NiAs-type AuSn, ε_[0001] = +0.5%, uniaxial; GGA-PBEsol; DOS near EF (about ±0.2 eV): 0.330 states/eV per atom; mean magnitude of the group velocity on the Fermi surface: 11.52 10⁵ m/s; strain energy Es: 0.263 meV atom⁻¹; longitudinal stress in uniaxial tension (+) or compression (−): 0.682 GPa
InAl3AsSb3 (R3m, rhombohedral); GGA-PBEsol; lowest zone-centre optic mode frequency (negative when imaginary): 49.87 cm-1
HfAuIn (F-43m, cubic); GGA-PBEsol (remark: doubtful); total (electronic + ionic) dielectric constant: 24.6
InAlPAs (R3m, rhombohedral), (0001) biaxial strain, ε = +3%; HSE; calculated band gap: 1.63 eV